First-principles data

H-passivated Si(111) (initially one H per top-layer Si) with HCl added at a coverage of 3.5 nm⁻², recoil ejection of H from the surface, 4.468 eV primary knock-on atom H, 0.20 Å deeper than the outermost atom, 1 H–Si bond to the slab, directed along the normal toward vacuum, 1.15 nm² cell, 0 K, one simulation; r2SCAN molecular dynamics; maximum restoring force on the H atom: 2.77 eV/Å; displacement of H along the outward surface normal at the maximum restoring force: 1.06 Å; emission angle with respect to the normal at the moment the hydrogen escapes the surface: 49 degrees; parallel kinetic energy E∥ of H on clearing the surface: 0.31 eV; kinetic energy Ek of the slab as the hydrogen atom comes free of the surface: 0.05 eV; max atomic displacement (slab atoms, at the time of H escape): 0.09 Å